PET-MAD-S 1.6 (machine-learned potential) predicts that In₃Al₂AsSb₄ [#119] has a lowest optical phonon frequency at Γ (imaginary shown as negative) of 37.25 cm⁻¹.
GGA-PBEsol predicts that Pt6Ni5Al [C2/m] has a lowest optical phonon frequency at Γ (imaginary shown as negative) of 64.54 cm⁻¹.
GGA-PBEsol gives Pt₅PdZn₄ [#123] a lowest optical phonon frequency at Γ (imaginary shown as negative) of 42.31 cm⁻¹.
GGA-PBEsol gives Nb₆PtGa [#139] a lowest optical phonon frequency at Γ (imaginary shown as negative) of 62.04 cm⁻¹.
PET-OMat-S (machine-learned potential) gives BeCd₂ZnS₄ [#160] a lowest optical phonon frequency at Γ (imaginary shown as negative) of 35.93 cm⁻¹.
PET-MAD-S 1.6 (machine-learned potential) predicts that InAuCuBi [#156] has a lowest optical phonon frequency at Γ (imaginary shown as negative) of 65.62 cm⁻¹.
MACE-MPA-0 (machine-learned potential) predicts that InPO₄ [#82] has a lowest optical phonon frequency at Γ (imaginary shown as negative) of 102.2 cm⁻¹.
PET-OMat-S (machine-learned potential) gives Rh2AsBi [P21/c] a lowest optical phonon frequency at Γ (imaginary shown as negative) of 54.58 cm⁻¹.
EAM (force field) predicts that Ti₄MoCo₃ [#123] has a lowest optical phonon frequency at Γ (imaginary shown as negative) of 92.32 cm⁻¹.
GGA-PBEsol gives RbMgBi [#129] a lowest optical phonon frequency at Γ (imaginary shown as negative) of 50.24 cm⁻¹.
GGA-PBEsol predicts that TaNi₅ [#12] has a lowest optical phonon frequency at Γ (imaginary shown as negative) of 147.8 cm⁻¹.
GGA-PBEsol predicts that ZrCo₂As₂ [#129] has a lowest optical phonon frequency at Γ (imaginary shown as negative) of 85.25 cm⁻¹.
rVV10 gives Ge₈S₃Se₃Te₂ [#8] a lowest optical phonon frequency at Γ (imaginary shown as negative) of 24.04 cm⁻¹.
GGA-PBEsol gives Ti₃Pt₂NiGe₃ [#156] a lowest optical phonon frequency at Γ (imaginary shown as negative) of 74.40 cm⁻¹.
SevenNet-0 (machine-learned potential) gives YSc₂Sb₃ [#139] a lowest optical phonon frequency at Γ (imaginary shown as negative) of 36.42 cm⁻¹.
PET-OMAD-S (machine-learned potential) predicts that IrRh₂Pt [#123] has a lowest optical phonon frequency at Γ (imaginary shown as negative) of 97.64 cm⁻¹.
PET-OMat-S (machine-learned potential) gives Pt4In [Imma] a lowest optical phonon frequency at Γ (imaginary shown as negative) of 24.79 cm⁻¹.
GGA-PBEsol predicts that Ag₈In₃ [#12] has a lowest optical phonon frequency at Γ (imaginary shown as negative) of 45.90 cm⁻¹.
GGA-PBEsol predicts that TaRuCoZn [#216] has a lowest optical phonon frequency at Γ (imaginary shown as negative) of 174.9 cm⁻¹.
PET-OMAD-S (machine-learned potential) gives Sc₂TiNbGe₂ [#115] a lowest optical phonon frequency at Γ (imaginary shown as negative) of 118.9 cm⁻¹.
rVV10 predicts that TaTe₃ [#11] has a lowest optical phonon frequency at Γ (imaginary shown as negative) of 39.80 cm⁻¹.
GGA-PBEsol gives La₆PtZn₅ [#65] a lowest optical phonon frequency at Γ (imaginary shown as negative) of 23.61 cm⁻¹.
MEAM (force field) predicts that Mn₃Fe₅ [#166] (remark: not the ground state) has a lowest optical phonon frequency at Γ (imaginary shown as negative) of 40.14 cm⁻¹.
GGA-PBEsol gives Ga4BAs3Sb2 [R3m] a lowest optical phonon frequency at Γ (imaginary shown as negative) of 38.36 cm⁻¹.
GGA-PBEsol predicts that GaAl₄As₄Sb [#119] has a lowest optical phonon frequency at Γ (imaginary shown as negative) of 55.74 cm⁻¹.
GGA-PBEsol predicts that AgAl₅ [#164] has a lowest optical phonon frequency at Γ (imaginary shown as negative) of 63.17 cm⁻¹.
SevenNet-l3i5 (machine-learned potential) predicts that Zr₄Zn₃Al [#123] has a lowest optical phonon frequency at Γ (imaginary shown as negative) of 64.99 cm⁻¹.
GGA-PBEsol predicts that La2CoAg [P21/m] has a lowest optical phonon frequency at Γ (imaginary shown as negative) of 48.14 cm⁻¹.
GGA-PBEsol gives NaCa3Bi2H [Immm] a lowest optical phonon frequency at Γ (imaginary shown as negative) of -93.32 cm⁻¹.
vdW-DF2 predicts that Cu₂Sb₂Se₅ [#12] has a lowest optical phonon frequency at Γ (imaginary shown as negative) of 25.92 cm⁻¹.
GGA-PBEsol gives BeCdSSe [#156] a lowest optical phonon frequency at Γ (imaginary shown as negative) of 72.63 cm⁻¹.
MACE-MPA-0 (machine-learned potential) gives LaRhNiAl₂ [#129] a lowest optical phonon frequency at Γ (imaginary shown as negative) of 63.03 cm⁻¹.